Computed values

Cl-for-O substitution in amorphous Ga-Zn oxide with 1 Ga to every 2 Zn, mean of the values at the individual sites / HISS (remark: a learned potential made the glass; not checked against measurements; some of its traps are shallow in r2SCAN, and may ionise in a larger cell) / transition level below conduction band (+1/-1): -0.10 eV
self-trapped holes (a peroxide at charge +2) in amorphous InGaZnO4 of low density (5.53 g/cm³), residing within a few Å of oxygen at the upper edge of the valence band, initially bound to gallium at 1.95 Å and to zinc at 1.97, 2.04 and 2.08 Å / hybrid DFT (HSE06) (remark: a learned potential made the glass; not checked against measurements, and a related check on crystals missed; one site in one model) / transition level below conduction band (+2/0): 1.30 eV / transition level above valence band (+2/0): 1.09 eV